Q: What does r²SCAN with half a core hole give for an O atom (neighbours Zn at 1.94 Å (which has 4 O), Zn at 1.98 Å (4 O), Zn at 1.99 Å (5 O), Zn at 2.15 Å (4 O); 3.55 Å from the defect) at an O vacancy (charge 0; the missing O was bonded to 4 Zn; nearest metals Zn at 1.5 Å, Zn at 1.9 Å, Zn at 2.2 Å, Zn at 2.3 Å and Zn at 3.3 Å) in amorphous InZnO_x (In/Zn = 1/3) (smeared by 1 eV, energy axis anchored to the peak position measured for ZnO) (remark: such values missed their lab check; a learned potential made the glass; includes a lasting rearrangement of the glass)?
A: The rising-edge energy at 0.25 Mb in the O K-edge absorption spectrum is 531.61 eV, the center of gravity of the O K-edge absorption from 528 to 548 eV is 538.54 eV, the O K-edge XAS peak position (1st of 2 peaks) is 534.4 eV and the energy of the 2nd of 2 maxima in the oxygen K-edge X-ray absorption spectrum is 537.6 eV.

Q: What does r²SCAN with a full core hole give for an O atom (of a hydroxyl; neighbours Ga at 1.91 Å (which has 5 O), Zn at 2.08 Å (5 O); H at 0.971 Å; 0.97 Å from the defect) at interstitial H (charge +1; as a hydroxyl; nearest metals Ga at 2.4 Å, Zn at 2.5 Å, Ga at 2.5 Å, Ga at 2.8 Å and In at 2.9 Å) in amorphous mixed oxide of indium, gallium and zinc in the atomic proportions 2:2:1 (smeared by 1 eV, energy axis anchored to the peak position measured for ZnO) (remark: such values missed their lab check; a learned potential made the glass; includes a lasting rearrangement of the glass)?
A: The rising-edge energy at 0.25 Mb in the O K-edge absorption spectrum is 533.87 eV, the center of gravity of the O K-edge absorption from 528 to 548 eV is 539.81 eV, the O K-edge XAS peak position (1st of 5 peaks) is 536.2 eV, the energy of the 2nd of 5 maxima in the oxygen K-edge X-ray absorption spectrum is 539.2 eV, the O K-edge absorption peak energy (3rd of 5 peaks) is 541.1 eV and the O K-edge XAS peak position (4th of 5 peaks) is 542.9 eV.

Q: What does LAK with a full core hole on r²SCAN geometries give for an O atom (neighbours Ga at 1.81 Å (which has 4 O), Ga at 1.87 Å (4 O), Ga at 1.91 Å (4 O); 2.42 Å from the defect) at an O vacancy (charge +2; the missing O was bonded to 2 In and 2 Ga; nearest metals Ga at 2.3 Å, In at 2.3 Å, Ga at 2.6 Å, In at 2.6 Å and In at 3.4 Å) in amorphous mixed oxide of indium, gallium and zinc in the atomic proportions 4:2:3 (smeared by 1 eV, energy axis anchored to the peak position measured for ZnO) (remark: such values missed their lab check; a learned potential made the glass)?
A: The rising-edge energy at 0.25 Mb in the O K-edge absorption spectrum is 533.14 eV, the center of gravity of the O K-edge absorption from 528 to 548 eV is 538.82 eV, the O K-edge XAS peak position (1st of 3 peaks) is 536.1 eV, the energy of the 2nd of 3 maxima in the oxygen K-edge X-ray absorption spectrum is 538.2 eV and the O K-edge absorption peak energy (3rd of 3 peaks) is 547.0 eV.

Q: What does r²SCAN with half a core hole give for an O atom (neighbours Zn at 1.96 Å (which has 4 O), In at 2.11 Å (5 O), In at 2.13 Å (5 O), Zn at 2.32 Å (4 O)) in reduced-density amorphous InGaZnO4 (ρ = 4.75 g cm⁻³) (melt-quench model no. 3, without defects, 1 eV smearing, energy calibration from the experimental ZnO peak position) (remark: such values missed their lab check; a learned potential made the glass)?
A: The rising-edge energy at 0.25 Mb in the O K-edge absorption spectrum is 531.44 eV, the center of gravity of the O K-edge absorption from 528 to 548 eV is 538.41 eV, the O K-edge XAS peak position (1st of 2 peaks) is 535.5 eV and the energy of the 2nd of 2 maxima in the oxygen K-edge X-ray absorption spectrum is 539.6 eV.

Q: What does r²SCAN with half a core hole give for an O atom (neighbours In at 2.05 Å (which has 6 O), In at 2.11 Å (6 O), In at 2.20 Å (6 O), In at 2.23 Å (6 O)) in am-In2O3 (melt-quench model no. 4, without defects, 1 eV smearing, energy calibration from the experimental ZnO peak position) (remark: such values missed their lab check; a learned potential made the glass)?
A: The rising-edge energy at 0.25 Mb in the O K-edge absorption spectrum is 532.18 eV, the center of gravity of the O K-edge absorption from 528 to 548 eV is 538.52 eV, the O K-edge XAS peak position (1st of 2 peaks) is 533.8 eV and the energy of the 2nd of 2 maxima in the oxygen K-edge X-ray absorption spectrum is 538.6 eV.

Q: What does r²SCAN with half a core hole give for an O atom (neighbours Ga at 1.85 Å (which has 5 O), Ga at 1.85 Å (5 O), Ga at 1.96 Å (5 O)) in am-Ga2O3 (melt-quench model no. 2, without defects, 1 eV smearing, energy calibration from the experimental ZnO peak position) (remark: such values missed their lab check; a learned potential made the glass)?
A: The rising-edge energy at 0.25 Mb in the O K-edge absorption spectrum is 532.94 eV, the center of gravity of the O K-edge absorption from 528 to 548 eV is 539.69 eV, the O K-edge XAS peak position (1st of 3 peaks) is 534.8 eV, the energy of the 2nd of 3 maxima in the oxygen K-edge X-ray absorption spectrum is 539.3 eV and the O K-edge absorption peak energy (3rd of 3 peaks) is 546.6 eV.

Task: estimate the r²SCAN with half a core hole result for the O atom (of those within 4 Å) whose 1s level changes most at an O vacancy (charge +2) in amorphous mixed oxide of indium, gallium and zinc in the atomic proportions 1:3:6 (remark: such values missed their lab check; a learned potential made the glass; some sites aren't minima in HSE06; some sites include a lasting rearrangement of the glass).
Answer: mean O K-edge absorption onset over 17 sites (cross-section threshold 0.25 Mb, 1 eV broadening, calibrated to the measured ZnO peak) 531.91 eV, 17-site minimum of the O K-shell photoabsorption threshold E_th (0.25 Mb crossing, 1 eV smearing, calibrated to the experimental ZnO peak position) 531.02 eV, oxygen K-edge X-ray absorption threshold, highest of 17 sites, taken where the cross section reaches 0.25 Mb with 1 eV broadening and calibration against the measured peak of ZnO 532.61 eV, standard deviation (1σ) of the O K-edge absorption onset over 17 sites 0.50 eV, mean O K-edge absorption threshold energy over the 3 sites coordinated to 2 Ga and 1 Zn (defined at 0.25 Mb, 1 eV broadening, energy axis calibrated on the measured ZnO peak) 532.27 eV and ⟨E_onset⟩ of the O K edge (mean of 3 sites coordinated to 1 In + 1 Ga + 1 Zn, σ_abs = 0.25 Mb, broadening 1 eV, aligned to exp. ZnO peak) 531.61 eV

Q: What does r²SCAN with a full core hole give for an O atom (neighbours Zn at 1.94 Å (which has 3 O), In at 2.09 Å (6 O), In at 2.16 Å (6 O); 3.1 Å from the defect) at an O vacancy (charge 0; the missing O was bonded to 1 In, 1 Ga and 1 Zn; nearest metals Zn at 1.5 Å, Ga at 1.7 Å, In at 2.7 Å, Zn at 3.2 Å and Zn at 3.4 Å) in amorphous mixed oxide of indium, gallium and zinc in the atomic proportions 5:1:6 (smeared by 1 eV, energy axis anchored to the peak position measured for ZnO) (remark: such values missed their lab check; a learned potential made the glass; it may ionize in a larger cell)?
A: The rising-edge energy at 0.25 Mb in the O K-edge absorption spectrum is 531.43 eV, the center of gravity of the O K-edge absorption from 528 to 548 eV is 538.26 eV, the O K-edge XAS peak position (1st of 5 peaks) is 532.9 eV, the energy of the 2nd of 5 maxima in the oxygen K-edge X-ray absorption spectrum is 534.8 eV, the O K-edge absorption peak energy (3rd of 5 peaks) is 536.5 eV and the O K-edge XAS peak position (4th of 5 peaks) is 538.2 eV.